First-principles data

PtGe₂ in Fm-3m / r2SCAN+rVV10 / mean density of states in a window of roughly ±0.2 eV centred on EF: 0.397 states/eV per atom / average Fermi velocity: 7.592 10⁵ m/s / polarization-averaged intraband plasma energy: 6.234 eV / product of resistivity and electron mean free path, averaged over directions: 11.51 10⁻¹⁶ Ω m²
RhAl in P2/m / HSE / mean density of states in a window of roughly ±0.2 eV centred on EF: 0.353 states/eV per atom
ScCu₂Ga₃ in P6/mmm / r²SCAN / E_form: -0.31 eV/atom
YMnNiGe₂ in F222 / GGA-PBEsol / atomic volume: 16.2 Å³/atom